revTPSS gives dolomite (CaMg(CO3)2) a bulk modulus of 91 GPa. When CaMg(CO3)2 (R-3) is measured, the bulk modulus is 94.9 GPa (dolomite). vdW-DF3-opt2 predicts that chalcopyrite CuGaSe2 [I-42d] has a longitudinal sound velocity of 4.32 km/s, a transverse sound velocity of 2.26 km/s and a θ_Debye of 266 K. Experiment gives it a Debye temperature of 275 K (chalcopyrite).